Simulation summary

1. gallium nitride, Ca_Ga–Zn_Ga, charge -1, spin 1/2, about Cs symmetry, nucleus: Ga with 4 N at 1.94 to 1.95 Å, 3.35 Å from the atom with the most spin: DD-PBE0 on HSE06 geometries ⁶⁹Ga quadrupolar coupling constant C_Q 3.94 MHz, site spin magnetisation (Voronoi-cell integration) -0.002 electrons
2. beta-gallium oxide (C2/m), point defect Rh_Ga, charge +2, spin 1, on the Ga site with 6 O at a mean 2.00 Å, about Cs symmetry, nucleus: Ga with 6 O at 1.91 to 2.10 Å, 3.12 Å from the atom with the most spin, mean of 2 alike: DFT-HSE06 ⁶⁹Ga quadrupolar coupling constant C_Q 16.2 MHz, nuclear quadrupole coupling asymmetry η 0.44, site spin magnetisation (Voronoi-cell integration) -0.003 electrons, N_s↑ − N_s↓ in the atom's PAW sphere -0.001 electrons, PAW-sphere p spin population of the atom -0.002 electrons